Simulation summary

Task: estimate the PET-OMAD-S (machine-learned potential) result for ordered Sn0.5Ge0.25Si0.25 (space group P3m1, No. 156).
Answer: bulk modulus 51 GPa

Task: estimate the Stillinger-Weber (force field) result for CdHg2SeTe2 (space group P3m1).
Answer: elastic constant C44 15.69 GPa, Poisson's ratio (Hill average) 0.329, longitudinal speed of sound in a polycrystal 3.048 km/s, transverse speed of sound in a polycrystal 1.539 km/s and elastic Debye temperature 162.1 K

Task: estimate the DFT (r2SCAN) result for PbSn2ZnS4 (lead tin zinc sulfide) (space group Cm, No. 8) (biaxial ε∥ = +3%, (100) plane).
Answer: static dielectric constant 22

Task: estimate the DFT-PBEsol result for PbTa2O6 (lead tantalum oxide) (space group P4/mmm, No. 123) (uniaxial [001] strain of +0.75%).
Answer: energy relative to the unstrained cell 0.780 meV/atom and uniaxial stress, positive in tension 2.381 GPa

Q: What does MS2 give for CSe2 (space group C2/c, No. 15)?
A: The theoretical band gap is 2.1 eV.

Q: What does DFT (r2SCAN) give for Hf2MgN (space group Cmcm) (on the lattice of Hf2ZnN) (remark: without LO-TO splitting)?
A: The highest zone-center phonon is 593 cm-1.

Task: estimate the r2SCAN+D4 result for LiThNTe (space group R-3m, No. 166) (remark: without LO-TO splitting).
Answer: highest zone-center phonon 574 cm-1

Task: estimate the MEAM (force field) result for the Mn-Fe-Co compound Mn2FeCo (space group Pmm2, No. 25) (at 4 gigapascals) (remark: without LO-TO splitting).
Answer: highest zone-center phonon 287 cm-1

Q: What does DFT-PBEsol give for ordered CuAlSe0.5S1.5 (space group C2, No. 5) (uniaxial [010] strain of +1%)?
A: The volume is 19 Å³/atom.

Task: estimate the DFT (r2SCAN) result for ordered Ge0.4Sn0.6 (space group R3m, No. 160) (biaxial ε∥ = +1.5%, (0001) plane).
Answer: volume 31 Å³/atom

Q: What does DFT (LDA) give for the V-Mn-Ga compound VMnGa (space group I4mm, No. 107)?
A: The density of states within about 0.2 eV of the Fermi level is 1.025 states/eV per atom, the mean Fermi velocity is 2.136 10⁵ m/s, the shear modulus (Hill average) is 100.3 GPa, the Young's modulus (Hill average) is 261.1 GPa, the elastic constant C11 is 346.3 GPa and the elastic constant C12 is 163.1 GPa.

Task: estimate the DFT-PBEsol result for Cs2CdO2 (space group I4/mmm).
Answer: shear modulus (Hill average) 9.04 GPa, Young's modulus (Hill average) 24.16 GPa, elastic constant C11 29.44 GPa, elastic constant C12 15.53 GPa and elastic constant C13 23.44 GPa

Q: What does BLYP give for ordered Cd0.25Zn0.75Se (space group R3m, No. 160) (remark: without LO-TO splitting)?
A: The highest zone-center phonon is 234 cm-1.

Task: estimate the DFT-PBEsol result for BaCa2PSb (space group P4mm, No. 99).
Answer: electron effective mass 0.47 m_e

Q: What does DFT (r2SCAN) give for GeSiC (space group P3m1) (at 9 GPa) (remark: without LO-TO splitting)?
A: The highest zone-center phonon is 780 cm-1.

Q: What does PET-MAD-S 1.6 (machine-learned potential) give for Mg3Cd2HgTe6 (space group P3m1)?
A: The volume is 35 Å³/atom.